Q: What does DFT (PBE) give for the (010) surface of Al6As5P in Cm (18.1 Å film)?
A: The electron affinity is 4.37 eV.